Computed values

When the loss of one H atom from adsorbed CH2CH2CH2C to the Ir(111) surface, leaving CHCH2CH2C* and H* is calculated with r2SCAN+rVV10//rev-vdW-DF2 (remark: not checked against measurements), the ΔE of reaction with adsorbates at infinite separation is -0.03 eV.
When the reaction O-H* + SiHCl3 → O-SiHCl2* + HCl on methylated amorphous SiO2 (a model of SiOCH), with 2.8 Si-CH3 and 1.4 OH per nm² (1.45 nm² cell, gas at 10 Pa) is calculated with transition-state theory on HSE06-D3(BJ)//r2SCAN+rVV10 (remark: r2SCAN+rVV10 missed its lab check on sticking probabilities; a higher saddle may lie on the way; one patch of a glass that a learned potential made; the slab may have a lower form), the log10 of the net rate per site in s⁻¹ at 150 °C, ignoring competing reactions is -5.0, the log10 of the net rate per site in s⁻¹ at 250 °C, ignoring competing reactions is -4.2, the log10 of the net rate per site in s⁻¹ at 350 °C, ignoring competing reactions is -3.6 and the log10 of the net rate per site in s⁻¹ at 450 °C, ignoring competing reactions is -3.2.
When Ru(0001) with adsorbed N2H4 and no other surface species or termination layer (coverage 0.99 × 10¹⁴ cm⁻², molecular state) is calculated with RPBE (remark: the same calculation in r2SCAN+rVV10 missed its lab check), the adsorption energy E_ads (negative = exothermic) is -0.84 eV.
When nitrogen incorporated in place of oxygen in an amorphous In-Ga-O network (In-to-Ga ratio of 1 to 5) (O site originally coordinated by four Ga atoms at 1.89, 1.93, 2.06 and 2.28 Å) is calculated with r2SCAN (remark: a learned potential made the glass; not checked against measurements, and a related check on crystals missed; a single hole may be bound too weakly; one site in one model; includes a lasting rearrangement of the glass), the (+1/0) CTL below the CBM is 1.38 eV and the (+1/0) CTL above the VBM is 0.64 eV.
We ran CCSD(T)//PBE0-D3(BJ) on the gas-phase reaction Zn(acac)2(NHMe2) → Zn(acac)2 + HNMe2 (acac: acetylacetonato) (remark: not checked against measurements) and found that its bond dissociation enthalpy at 298 K is 61.8 kJ/mol.
When the 9-cation-layer rutile (P42/mnm) GeO2(001) slab in vacuum (clean slab) is calculated with one-shot HSE06 on r2SCAN+rVV10 orbitals and geometries (remark: this method missed its lab check; the k-mesh can miss a band edge), the ionization energy from the bulk VBM averaged over both surfaces is 8.01 eV.
We ran r2SCAN on an O atom (bonded to 4 In; 3.48 Å from the defect) at interstitial H (charge -1; as a hydroxyl; nearest metals In at 2.9 Å, In at 2.9 Å, In at 2.9 Å, In at 3.0 Å and In at 3.0 Å) in amorphous In2O3 (a-In2O3) (remark: such values missed their lab check; a learned potential made the glass; it may ionize in a larger cell; metals trap two of the electrons, and in HSE06 such forms are almost never as stable as charge +1; includes a lasting rearrangement of the glass) and found that its electric quadrupole coupling constant C_Q of the O-17 nucleus is -1.93 MHz and its quadrupolar asymmetry parameter η_Q is 0.76.
We ran CCSD(T)//ωB97X-D3(BJ) on gaseous SnClI3 (name: chlorotriiodotin) (remark: not checked against measurements; probably a little low, as the bonds to iodine come out too short) and found that its vertical electron affinity is 1.62 eV and its anion vertical detachment energy is 3.04 eV.
We ran LAK on r2SCAN geometries on an H atom (neighbours Ga at 1.69 Å (which has 3 O), Zn at 1.71 Å (3 O); nearest O at 2.73 and 2.81 Å) at an O vacancy holding one H (charge 0; as H on metal; the missing O was bonded to 2 Ga and 1 Zn; nearest metals Zn at 1.6 Å, Ga at 1.8 Å, Zn at 3.0 Å, Ga at 3.0 Å and Zn at 3.4 Å) in amorphous Ga-Zn oxide (Ga:Zn = 1:2) (remark: a learned potential made the glass; this form is never the stable one in HSE06) and found that its integrated s spin density within the atom's PAW sphere is 0.000 electrons.
When an O atom (of a hydroxyl; neighbours In at 2.19 Å (which has 7 O), In at 2.29 Å (4 O), In at 2.43 Å (5 O); H at 1.000 Å; 1.0 Å from the defect) at interstitial H (charge -1; as a hydroxyl; nearest metals In at 2.5 Å, Zn at 2.6 Å, In at 2.7 Å, In at 2.9 Å and In at 2.9 Å) in amorphous InZnO_x (In/Zn = 2/1) is calculated with HSE06 on r2SCAN geometries (remark: such values missed their lab check; a learned potential made the glass; it may ionize in a larger cell; metals trap two of the electrons, and in HSE06 such forms are almost never as stable as charge +1; includes a lasting rearrangement of the glass), the electric quadrupole coupling constant C_Q of the O-17 nucleus is -4.59 MHz and the quadrupolar asymmetry parameter η_Q is 0.26.
When an O atom (bonded to 2 In and 2 Zn; 2.48 Å from the defect) at an O vacancy holding one H (charge -1; as H on metal; the missing O was bonded to 2 In, 1 Ga and 1 Zn; nearest metals Ga at 1.9 Å, Zn at 1.9 Å, In at 2.1 Å, In at 2.3 Å and In at 3.7 Å) in non-crystalline In–Ga–Zn oxide with [In]:[Ga]:[Zn] = 3:1:2 is calculated with r2SCAN (remark: such values missed their lab check; a learned potential made the glass; metals trap two of the electrons, and in HSE06 such forms are almost never as stable as charge +1), the electric quadrupole coupling constant C_Q of the O-17 nucleus is -2.51 MHz and the quadrupolar asymmetry parameter η_Q is 0.52.
When the reaction SiH3Cl(g) → SiH3* + Cl* (dissociative adsorption; SiH3 goes to the Ge atom and Cl to the Si atom) at the two atoms of one dimer (bare Si and bare Ge) on H/Si(001)-(2×1), H-covered everywhere but the reaction site (cell cross-section 2.36 nm² parallel to the surface) is calculated with transition-state theory on r2SCAN+rVV10 (remark: this method missed its lab check on barriers), the log rate (base 10, s⁻¹ per free site) with the gas at 1 Torr as the initial state, at 400 °C is 2.9, the log rate (base 10, s⁻¹ per free site) with the gas at 1 Torr as the initial state, at 600 °C is 2.7, the log rate (base 10, s⁻¹ per free site) with the gas at 1 Torr as the initial state, at 800 °C is 2.6, the log rate (base 10, s⁻¹ per free site) with the gas at 1 Torr as the initial state, at 1000 °C is 2.6, the log10 k_ads→TS (k in s⁻¹) at 400 °C is 10.4 and the log10 k_ads→TS (k in s⁻¹) at 600 °C is 10.7.
When Co_C in 4H-SiC (site 2a, first coordination shell 4 × Si, average site–Si distance 1.89 Å) is calculated with r2SCAN with HSE06 band edges (remark: less sure for a partly filled d or f shell; the host's gap may be too narrow; this method missed its lab check), the (+2/+1) CTL above the VBM is 0.52 eV and the (+2/+1) CTL below the CBM is 2.62 eV.
When the [1-100](22-41) symmetric tilt GB (tilt axis, then GB plane) in hcp Hf is calculated with PBEsol + Landauer transport (remark: the same calculation in r2SCAN missed its lab check; may depend on the cell's size), the RA product is 1.15 fΩ m², the mean electron reflection probability is 37.8 % and the Landauer conductance divided by cross-sectional area is 0.3288 ×10¹⁵ S/m².
When the aqueous scission of the silicon–nitrogen bond in Si(NH2)3-NHSi(CH3)3 (a molecular model for SiCN) by HF in the presence of H3O⁺ (1 M pre-complexed etchant, +3 explicit H2O, associative route) is calculated with PBE0-D3(BJ)/SMD//B3LYP-D4 (remark: this method missed its lab check; the change with temperature is unreliable; probably overstates the barrier, as another protonated group would leave first; ωB97M-V's Si-N barriers are far below those from measured etch rates), the log10 of the reaction rate per bond in 1/s from the Eyring equation at 80 °C with the preassociated etchant complex at 1 M is 4.2.
We ran r2SCAN+rVV10 on a free-standing HfO2 slab (parent phase: monoclinic P21/c, orientation: (010), cation layers: 6) (with 2 NH in place of 2 O per face in a 26 Å² surface unit cell) (remark: not checked against measurements) and found that its surface relaxation of the metal-layer spacing d_1,2 compared with the bulk crystal (first layer outermost, mean of both surfaces) is -12.8 %, its surface relaxation of the metal-layer spacing d_2,3 compared with the bulk crystal (first layer outermost, mean of both surfaces) is 1.6 % and its surface relaxation of the metal-layer spacing d_3,4 compared with the bulk crystal (first layer outermost, mean of both surfaces) is -0.6 %.